Computed values

monoclinic Ti2Pt2S5O3 (Cm, no. 8) | HSE (remark: doubtful: it includes the strain energy of another functional's geometry) | energy of mixing ΔE_mix (reference states: TiPtO4 and TiPtS4, both in space group I41md) -5.268 meV per atom